Calculated properties

Task: estimate the r²SCAN result for Cd₃HgSb₄P₄ [R3m].
Answer: calculated density 6.707 g/cm3, average nearest-neighbour interatomic distance 2.724 Å, a-axis lattice constant 7.569 Å, c 17.20 Å and average distance from P to its 6 nearest neighbors 2.755 Å

Task: estimate the PET-OMat-S (machine-learned potential) result for ordered AlP₀.₇₅As₀.₂₅ [Amm2] (under biaxial strain of -4.5% in the (010) plane).
Answer: average volume per atom 20.3 Å^3/atom